First-principles data

Q: What does PET-OMat-S (machine-learned potential) give for N8 Sn3 Zr3 (R-3m)?
A: The shear modulus (Hill average) is 83.22 GPa, the Young's modulus (Hill average) is 214.9 GPa, the elastic constant C11 is 292.2 GPa, the elastic constant C12 is 121.0 GPa, the elastic constant C13 is 105.7 GPa and the elastic constant C33 is 295.1 GPa.

Task: estimate the SevenNet-0 (machine-learned potential) result for Al1 In1 O6 Sc2 (R3).
Answer: shear modulus (Hill average) 75.99 GPa, Young's modulus (Hill average) 199.2 GPa, elastic constant C11 306.4 GPa, elastic constant C12 151.4 GPa, elastic constant C13 111.9 GPa and elastic constant C33 236.8 GPa

Task: estimate the LDA result for wurtzite ZnTe.
Answer: shear modulus (Hill average) 25.51 GPa, Young's modulus (Hill average) 66.50 GPa, elastic constant C11 93.15 GPa, elastic constant C12 42.48 GPa and elastic constant C13 31.36 GPa
Experimentally, ZnTe (F-43m) has a shear modulus of 23.5 GPa and a Young's modulus of 61.1 GPa.

Q: What does EAM (force field) give for FeCoPtNi (Pmmm)?
A: The shear modulus (Hill average) is 51.73 GPa and the Young's modulus (Hill average) is 142.0 GPa.

Q: What does LDA give for ordered Cd₀.₅Hg₀.₅Se (P-4m2) (remark: doubtful)?
A: The shear modulus (Hill average) is 14.14 GPa, the Young's modulus (Hill average) is 39.21 GPa, the elastic constant C11 is 81.94 GPa, the elastic constant C12 is 39.14 GPa, the elastic constant C13 is 52.31 GPa and the elastic constant C33 is 68.03 GPa.

Task: estimate the GFN1-xTB (tight binding) result for Ga2AlAs3 (Cm) (Cm order with 50% unlike pairs).
Answer: shear modulus (Hill average) 28.05 GPa and Young's modulus (Hill average) 72.66 GPa

Task: estimate the GGA-PBE result for 2H-GaSb.
Answer: shear modulus (Hill average) 28.22 GPa, Young's modulus (Hill average) 70.04 GPa and energy relative to the zinc blende structure 10.90 meV/atom
Measurements on GaSb (F-43m) find a Young's modulus of 85 GPa (polycrystal, 298 K). Measurements on GaSb (phase not stated) find a shear modulus of 34.2 GPa (isotropic average).

Task: estimate the SevenNet-0 (machine-learned potential) result for K2 O6 Te1 Ti1 (Amm2).
Answer: shear modulus (Hill average) 78.97 GPa, Young's modulus (Hill average) 192.1 GPa, Poisson's ratio (Hill average) 0.216, longitudinal speed of sound in a polycrystal 6.965 km/s, transverse speed of sound in a polycrystal 4.192 km/s and elastic Debye temperature 588.2 K

Q: What does PET-OMat-S (machine-learned potential) give for Lu2 Pd2 Sn1 (P4/mbm)?
A: The shear modulus (Hill average) is 36.77 GPa, the Young's modulus (Hill average) is 97.25 GPa, the elastic constant C11 is 132.8 GPa, the elastic constant C12 is 73.05 GPa, the elastic constant C13 is 70.60 GPa and the elastic constant C33 is 127.9 GPa.

Q: What does GFN1-xTB (tight binding) give for Ga2AlPAs2 (Imm2)?
A: The shear modulus (Hill average) is 32.63 GPa, the Young's modulus (Hill average) is 82.96 GPa, the Poisson's ratio (Hill average) is 0.271, the Vickers hardness (empirical estimate) is 4.927 GPa, the longitudinal speed of sound in a polycrystal is 4.960 km/s and the transverse speed of sound in a polycrystal is 2.778 km/s.

Q: What does PET-MAD-S 1.6 (machine-learned potential) give for tetragonal WO₃ (P4/nmm)?
A: The shear modulus (Hill average) is 85.61 GPa, the Young's modulus (Hill average) is 215.0 GPa, the energy relative to the P6/mmm structure is -31.42 meV/atom, the Poisson's ratio (Hill average) is 0.256, the longitudinal speed of sound in a polycrystal is 6.133 km/s and the transverse speed of sound in a polycrystal is 3.515 km/s.

Task: estimate the SevenNet-l3i5 (machine-learned potential) result for Ag1 Ir1 Pt2 (C2/m).
Answer: shear modulus (Hill average) 47.27 GPa, Young's modulus (Hill average) 129.8 GPa, Poisson's ratio (Hill average) 0.373, longitudinal speed of sound in a polycrystal 3.599 km/s, transverse speed of sound in a polycrystal 1.619 km/s and elastic Debye temperature 216.2 K